Simulation summary

Compound	Symmetry	System	Theory	Remark	⁶⁷Zn electric quadrupole coupling e²qQ/h [MHz]	∫(ρ↑ − ρ↓) dV over the atom's Voronoi cell [electrons]
wurtzite ZnO	P63mc	Pt on Zn's site, charge +2, spin 1, about C3v symmetry, nucleus: Zn with 4 O at 1.92 to 2.07 Å, 3.04 Å from the atom with the most spin, mean of 3 alike	r2SCAN on HSE06 geometries	the ground state is unsure	29.6	-0.001